Computed values

1. Mn2Cr3AlSe8 (manganese chromium aluminum selenide) (R-3m): r²SCAN lattice constant a 7.558 Å, lattice constant c 18.41 Å
2. intermetallic Ba2RhNi2 (R-3m): optB86b-vdW (remark: doubtful: it includes the strain energy of another functional's geometry) formation energy -0.13 eV per atom
3. ZrTiAg, (100) film, about 9 Å thick, with Hg for the outermost Ag: r²SCAN (remark: doubtful) work function 3.65 eV
4. intermetallic Y6Ga2Al (P-62m), (10-10) face, 20.2 Å thick film: r²SCAN mean distance to the nearest neighbour 2.993 Å, distance between the film's outermost nuclei 18.93 Å, shortest distance between two atoms 2.873 Å